Computed values

r2SCAN molecular dynamics gives one impact of a neutral 25 eV Ar atom on hydroxylated ($\bar{1}$11) surface of monoclinic HfO$_2$, with 2.3 terminal and 2.3 bridging OH per nm², after 4.6 OH per nm² have been exchanged for Cl (normal-incidence trajectory, lateral offset 0.71 Å from Cl (1.5 Å above top) and 0.86 Å from Hf (0.8 Å below top), T = 0 K) (remark: not checked against measurements; one trajectory, not a mean) a kinetic energy E$_k$ of Ar after scattering from the surface of 4.67 eV, a percentage of initial kinetic energy retained by the reflected argon of 18.7 %, a final polar angle of the scattered Ar atom relative to the surface normal of 41 °, a scattering angle of reflected Ar relative to the incident direction of 139 °, an energy along the normal that the Cl ejected from the front lacks to escape of 0.34 eV and a lateral kinetic energy of the Cl ejected from the front (as it comes clear) of 1.56 eV.
r2SCAN molecular dynamics predicts that one impact of a neutral 15 eV Ar atom on WSe$_2$ (monolayer) (0 K slab, normal-incidence trajectory whose line lies 0.51 Å from Se at the top and 1.48 Å from W 1.7 Å under the top) (remark: not checked against measurements; one trajectory, not a mean) has a kinetic energy E$_k$ of Ar after scattering from the surface of 4.50 eV, a percentage of initial kinetic energy retained by the reflected argon of 30.0 %, a final polar angle of the scattered Ar atom relative to the surface normal of 33 ° and a scattering angle of reflected Ar relative to the incident direction of 147 °.
r2SCAN molecular dynamics predicts that one impact of a neutral 15 eV Ar atom on (100) face of Si$_{0.5}$Ge$_{0.5}$ with a dimer reconstruction of 2×1 periodicity and one chemisorbed chlorine per dimer atom (incident along the surface normal, on a trajectory passing 0.53 Å from the Cl atom 2.0 Å above the top and 1.22 Å from the Ge atom at the top, substrate at 0 K) (remark: not checked against measurements; one trajectory, not a mean) has a kinetic energy E$_k$ of Ar after scattering from the surface of 3.56 eV, a percentage of initial kinetic energy retained by the reflected argon of 23.8 %, a final polar angle of the scattered Ar atom relative to the surface normal of 50 ° and a scattering angle of reflected Ar relative to the incident direction of 130 °.
r2SCAN molecular dynamics predicts that one impact of a neutral 35 eV Ar atom on clean (110) surface of tungsten (incidence angle 0° from the normal, aiming point displaced 0.1 Å from the centre of the widest gap between the outermost atoms, closest approach of the incident line 1.57 Å to one topmost W and 1.73 Å to another, substrate temperature 0 K) (remark: one trajectory, not a mean) has a kinetic energy E$_k$ of Ar after scattering from the surface of 6.35 eV, a percentage of initial kinetic energy retained by the reflected argon of 18.1 %, a final polar angle of the scattered Ar atom relative to the surface normal of 4 ° and a scattering angle of reflected Ar relative to the incident direction of 176 °.